[r2SCAN+rVV10] Y4AlTe3 (space group No. 65): EFG tensor eigenvalue Vzz for Al = 1.21 ×10²¹ V/m², asymmetry parameter η of the Al EFG tensor = 0.21, Al NQCC (absolute value) = 4.29 MHz, maximum aluminum nuclear quadrupole resonance (NQR) frequency = 1.28 MHz
[DFT (r2SCAN)] Y3Ni2Ge7 (space group No. 65): bare plasma frequency ωpl = 3.99 eV, Fermi velocity vF (rms) = 6.38 ×10⁵ m/s, interconnect figure of merit ρλ = 20.9 ×10⁻¹⁶ Ω m², lowest plasma frequency ωp = 2.86 eV, ħω_p (max) = 4.95 eV, product of resistivity and electron mean free path along the most favourable axis = 14.0 ×10⁻¹⁶ Ω m²
[DFT (r2SCAN)] La2RuRh3Sb4 (space group P-4m2), 99Ru Mössbauer spectrum: Ru Mössbauer isomer shift with respect to ruthenium metal = -0.65 mm/s, Ru quadrupole interaction eQV_zz = -0.52 mm/s, EFG tensor eigenvalue Vzz for Ru = -6.74 ×10²¹ V/m², asymmetry parameter η of the Ru EFG tensor = 0.00
[DFT (r2SCAN)] BaSrMg (space group No. 62): bare plasma frequency ωpl = 2.51 eV, Fermi velocity vF (rms) = 3.66 ×10⁵ m/s, interconnect figure of merit ρλ = 30.6 ×10⁻¹⁶ Ω m², lowest plasma frequency ωp = 2.00 eV, ħω_p (max) = 2.77 eV, product of resistivity and electron mean free path along the most favourable axis = 26.1 ×10⁻¹⁶ Ω m²
[DFT (r2SCAN)] Ti2NbRh2Al5 (space group No. 127): compression modulus = 157 GPa
[DFT (r2SCAN)] La8Mg2Ag (space group No. 12): number of 5d electrons per lanthanum atom in filled states = 2.4, occupied La 5d band center relative to the Fermi level = -0.94 eV, number of 4f electrons per lanthanum atom in filled states = 0.1, occupied La 4f band center relative to the Fermi level = -0.60 eV, number of 4d electrons per silver atom in filled states = 9.8, occupied Ag 4d band center relative to the Fermi level = -4.67 eV
[DFT (r2SCAN)] Pd2TiIn (space group P63/mmc): avg. Bader charge (Pd) = -0.93 e, avg. Bader charge (Ti) = 1.48 e, avg. Bader charge (In) = 0.39 e
[DFT (r2SCAN)] Ba2SrTc2N6 (space group C2/m): average electron effective mass = 1.60 m₀
[DFT (r2SCAN)] Rb2TiMoN4 (space group No. 82): r2SCAN Eg w/o SOC = 1.73 eV
[DFT (r2SCAN)] Y2Ni4AsP3 (space group No. 115): DOS at EF = 0.34 per eV per atom
[r2SCAN+U shifted to the HSE06 gap] NiSn(PO4)2 (space group No. 11): E_onset (direct absorption, α = 1/μm) = 5.21 eV, calculated absorption onset relative to the band gap = 0.64 eV, E_onset (direct absorption, α = 10/μm) = 5.93 eV, direct absorption coefficient at 589 nm = 0.00 per μm, ideal solar cell efficiency η (thickness L = 0.5 μm, direct absorption) = 0.0 %
[DFT (r2SCAN)] Nb3Ir2Pd (space group No. 123), 193Ir Mössbauer parameters: Ir Mössbauer isomer shift with respect to iridium metal = 1.13 mm/s
[DFT (r2SCAN)] Ba2InGe3 (space group No. 8): bare Drude plasma energy = 2.95 eV, smallest principal Drude plasma energy ħω_p = 2.72 eV, lowest plasmon energy = 10.79 eV, solar energy absorption of an opaque layer = 58 %, luminous transmittance T_lum for a 10 nm thin film = 29 %, width of the hyperbolic region = 0.00 eV
[r2SCAN+rVV10] La6GeS5 (space group No. 12): DOS at EF = 0.42 per eV per atom
[DFT (r2SCAN)] alpha-MoSi2 (space group I4/mmm): avg. Bader charge (Mo) = 0.16 e, avg. Bader charge (Si) = -0.08 e
[r2SCAN + spin-orbit coupling] C8H9BCuF6N4 (space group No. 125): m_orb(Cu) for M ∥ c = 0.064 Bohr magnetons, Cu orbital moment for magnetization along the a axis = 0.024 Bohr magnetons
[r2SCAN+rVV10 shifted to the HSE06 gap] InAlS3 (space group No. 11): long-wavelength refractive index = 2.42, high-frequency dielectric constant ε∞ = 5.86, index of refraction at 589 nm = 2.55, optical anisotropy Δn in the long-wavelength limit = 0.274, optical birefringence at 589 nm = 0.325, Abbe number = 14
[r2SCAN+rVV10] Rb2Cu2NpTe4 (space group No. 12): EFG tensor eigenvalue Vzz for Rb = -2.26 ×10²¹ V/m², asymmetry parameter η of the Rb EFG tensor = 0.04, Rb NQCC (absolute value) = 7.29 MHz, maximum rubidium nuclear quadrupole resonance (NQR) frequency = 3.65 MHz, EFG tensor eigenvalue Vzz for Cu = -1.21 ×10²¹ V/m², asymmetry parameter η of the Cu EFG tensor = 0.69
[DFT (r2SCAN)] ThRh2 (space group P63/mmc): avg. Bader charge (Th) = 1.64 e, avg. Bader charge (Rh) = -0.82 e
[DFT (r2SCAN)] ZrMnRhIr (space group No. 216): shortest Mn–Ir bond length = 2.75 angstrom, shortest Zr–Rh bond length = 2.75 angstrom
[r2SCAN+U] LiNpF6 (space group No. 12): site-projected magnetic moment of Np = 1.78 Bohr magnetons
[DFT (r2SCAN)] BaRh2SnSb (space group No. 129): DOS at EF = 0.75 per eV per atom
[hybrid DFT (HSE06)] TlRhBr6 (space group C2/m): calculated band-gap energy = 2.0 eV
[DFT (r2SCAN)] Sc4FeGa12 (space group Im-3m): DOS at EF = 0.31 per eV per atom